A nanosheet of SbPO4 was studied in DFT (PBEsol), where its CBM depth below vacuum equals 2.30 eV.

In the lab, Mg0.5Zn0.5O (alloy) shows a band gap of 4.5 eV (film, metastable solid solution). Within LDA+U, tetragonal magnesium zinc oxide (MgZnO2) (P-4m2) is found to have a calculated maximum gap around the Fermi energy of 2.147 eV and a calculated HOMO-LUMO energy gap ΔEHL of 2.147 eV.

wurtzite InSb(11-20) (11.4 Å film) was studied in DFT-LDA, where its average nearest-neighbor distance equals 2.781 Å, its separation of the film's two opposite outermost atomic planes equals 9.595 Å and its shortest interatomic distance d_min equals 2.758 Å.

Nb6PbSi (Pm-3) was studied in DFT (PBE), where its mean atomic volume equals 18.1 Å3/atom.